Q: What does r2SCAN+rVV10 give for a free-standing wurtzite (P6_3mc) ZnO(0001) slab with 7 cation layers (2×2 cell, 2 pairs of OH⁻ (+ face) and H⁺ (− face), 1 Zn → Mg per 36 Å² cell, dopants in the outermost cation plane at the + face) (remark: this method missed its lab check)?
A: The segregation energy from the film center, negative if favorable is -0.282 eV per Mg.